Simulation summary

compound, space group, case, theory, remark, result
C7H11NO5, P-1, +2% uniaxial strain along [010], vdW-DF3-opt2, -, computed smallest direct gap 2.761 eV
elpasolite Cs2NaYbCl6, -, biaxially strained by +2.4% in the (001) plane, TASK, doubtful, hole mass (harmonic mean over directions) 2.279 m_e